{"formula": "InRhF6 (indium rhodium fluoride)", "sg": "R-3", "case": "at 300 K", "xc": "r2SCAN", "lattice thermal conductivity within one 100 nm grain (a) [W/(m K)]": 5.1, "lattice thermal conductivity within one 100 nm grain (b) [W/(m K)]": 5.1, "lattice thermal conductivity within one 100 nm grain (c) [W/(m K)]": 7.4}
{"formula": "B3F3Li2O4", "sg": "P212121", "xc": "r2SCAN", "largest shear thickness coupling k2 [%]": 2.1, "largest clamped film e31f [C/m²]": 0.12, "largest harvesting figure [GPa]": 0.35}
{"formula": "low-temperature magnesium nickel hydride", "case": "holes", "xc": "HSE06 with spin–orbit coupling", "highest power factor over relaxation time (300 K) [×10¹⁰ W/(m K² s)]": 25, "highest power factor over relaxation time (600 K) [×10¹⁰ W/(m K² s)]": 58, "highest power factor over relaxation time (900 K) [×10¹⁰ W/(m K² s)]": 76}
{"formula": "Y2RhSbO7", "sg": "Imma", "xc": "r2SCAN", "static dielectric constant": 15.2}